Simulation summary

Task: estimate the HSE06 on r2SCAN geometries result for an O atom (bonded to 2 In and 1 Zn; 2.99 Å from the defect) at an O vacancy holding one H (charge -1; as H on metal; the missing O was bonded to 2 In and 1 Ga; nearest metals Ga at 1.8 Å, In at 2.2 Å, Zn at 2.7 Å, Ga at 3.0 Å and In at 3.2 Å) in low-density a-InGaZnO4 model with ρ = 4.75 g·cm⁻³ (remark: such values missed their lab check; a learned potential made the glass; it may ionize in a larger cell; metals trap two of the electrons, and in HSE06 such forms are almost never as stable as charge +1).
Answer: C_Q(¹⁷O) 5.69 MHz